{"compound": "NbNiSn", "space_group": "P63/mmc", "system": "Sb substituting for Sn, 1 in 12", "method": "PET-OMat-S (machine-learned potential)", "energy of substitution [eV]": 0.1}
{"compound": "GeO4Pb", "space_group": "Pnc2", "method": "SCAN", "conduction-band effective mass [mₑ]": 0.13}
{"compound": "HfN7Ti4Zr2", "space_group": "R3m", "method": "MGGAC", "near-Fermi-level density of states (DOS, window half-width ≈ 0.4 eV) [states/eV per atom]": 0.376}
{"compound": "Ag2AlTe4Zn", "space_group": "I-4", "system": "substitutional In on the Al site, substituted fraction x = 1/4", "method": "MACE-MPA-0 (machine-learned potential)", "energy of substitution [eV]": 0.3}
{"compound": "cobalt", "system": "thin (0001)-oriented layer, about 10 Å thick, with iridium in place of the outermost cobalt", "method": "DFT (LDA)", "near-Fermi-level density of states (DOS, window half-width ≈ 0.2 eV) [states/eV per atom]": 1.127, "spin polarization P close to the Fermi level [%]": -10.78, "largest atomic spin magnetic moment [μB]": 1.679}
{"compound": "GeSc2Te4 (0 0 1) surface", "space_group": "P-1", "system": "6.4 Å thick film", "method": "DFT-r2SCAN", "E_vac − EF [eV]": 5.7}
{"compound": "AlP3Si (0 0 1) surface", "space_group": "Pnma", "system": "9.1 Å thick film", "method": "HSE12s", "VBM depth below vacuum [eV]": 5.6}
{"compound": "Nb4Ta5", "space_group": "Fmmm", "method": "DFT-HSE06", "theoretical VBM–CBM gap [eV]": 0.0}
{"compound": "Ga4IrZn", "space_group": "I4/mcm", "system": "neutral interstitial H atom, 24-atom simulation cell", "method": "r2SCAN+SOC", "near-Fermi-level density of states (DOS, window half-width ≈ 0.4 eV) [states/eV per atom]": 0.352}
{"compound": "BaGa6Ni4", "space_group": "P-6m2", "system": "neutral antisite Ba on the Ga sublattice (11-fold site), vs. pure elements, 33 atoms/cell", "method": "DFT-r2SCAN", "defect formation enthalpy ΔHf [eV]": 2.8}
{"compound": "WMoS2Se2", "system": "As substituting for S (next to 2 Mo and 1 W) in a sheet, 1 in 12", "method": "DFT-PBEsol", "remark": "doubtful", "E_vac − EF [eV]": 5.2}
{"compound": "L12 Ir3Nb", "method": "r2SCAN+SOC", "near-Fermi-level density of states (DOS, window half-width ≈ 0.4 eV) [states/eV per atom]": 0.411}